Computed values

[binary-encounter-Bethe (BEB) theory on G0W0 levels//ωB97X-D3(BJ)] gaseous GeCl3(OH), name: trichloro(hydroxy)germane (remark: not checked against measurements): total electron-impact ionization cross section at 15 eV = 1.40 Å², total electron-impact ionization cross section at 20 eV = 4.81 Å², total electron-impact ionization cross section at 30 eV = 9.59 Å², total electron-impact ionization cross section at 50 eV = 13.6 Å², total electron-impact ionization cross section at 70 eV = 14.4 Å², total electron-impact ionization cross section at 100 eV = 13.9 Å²
[binary-encounter-Bethe (BEB) theory on G0W0 levels//ωB97X-D3(BJ)] gaseous ZrF4(OH2), name: aquatetrafluorozirconium (remark: not checked against measurements): total electron-impact ionization cross section at 15 eV = 0.0898 Å², total electron-impact ionization cross section at 20 eV = 1.88 Å², total electron-impact ionization cross section at 30 eV = 5.13 Å², total electron-impact ionization cross section at 50 eV = 8.66 Å², total electron-impact ionization cross section at 70 eV = 10.2 Å², total electron-impact ionization cross section at 100 eV = 10.9 Å²